Ni2CoGe (I4/mmm); r2SCAN; ΔEf -0.11 eV atom⁻¹
La2ZnO2Cl4 (P-4m2); r2SCAN; ΔEf -2.76 eV atom⁻¹
tetragonal Li2NiFeO4 (I-4m2); r2SCAN; ΔEf -1.70 eV atom⁻¹
monoclinic LiCu3Se3 (C2/m); r2SCAN+rVV10; ΔEf -0.41 eV atom⁻¹
trigonal Co3Be2Ge (P-3m1); r2SCAN; ΔEf -0.21 eV atom⁻¹
rhombohedral Bi2GeTe4 (R-3m); vdW-DF3-opt2; ΔEf -0.18 eV atom⁻¹; vs expt.: formation enthalpy = -114 kJ/mol
orthorhombic ScNiP (Pnma); PBE; ΔEf -1.22 eV atom⁻¹
orthorhombic Rb2MnCl5 (Cmc21); r2SCAN+U+rVV10; ΔEf -1.81 eV atom⁻¹
RaCaSn (Pnma); PBE; ΔEf -0.60 eV atom⁻¹
Sc3P2 (Pnma); r2SCAN; ΔEf -1.43 eV atom⁻¹
monoclinic Cu3Si2Te2O13 (P2/m); r2SCAN+D4; ΔEf -1.50 eV atom⁻¹
monoclinic LiFeAs2O7 (C2); r2SCAN+U; ΔEf -1.68 eV atom⁻¹
cubic EuTl (Pm-3m); r2SCAN; ΔEf -0.53 eV atom⁻¹
orthorhombic TaMoC (P21212); r2SCAN; ΔEf -0.43 eV atom⁻¹
Ni2BeGaGe (P3m1); r2SCAN; ΔEf -0.33 eV atom⁻¹
hexagonal CeCoP (P63/mmc), treated as non-magnetic; r2SCAN; ΔEf -1.07 eV atom⁻¹
Mn2O(BO3) (P21/c); r2SCAN+U; ΔEf -2.31 eV atom⁻¹
Mn5CoGa2 (Pmm2); r2SCAN; ΔEf -0.17 eV atom⁻¹
monoclinic MnV3(OH)12 (Pc); r2SCAN+U+rVV10; ΔEf -1.55 eV atom⁻¹
tetragonal BaNiC2 (P4/nmm); r2SCAN+rVV10; ΔEf -0.11 eV atom⁻¹
monoclinic MgMn19O20 (C2/m); r2SCAN+U; ΔEf -2.02 eV atom⁻¹
orthorhombic Li2MgBr4 (Cmmm); r2SCAN+rVV10; ΔEf -1.73 eV atom⁻¹
Y4In2O (I4/mmm); r2SCAN; ΔEf -1.30 eV atom⁻¹
trigonal Na2Zr(PO4)2 (P-3); r2SCAN; ΔEf -2.76 eV atom⁻¹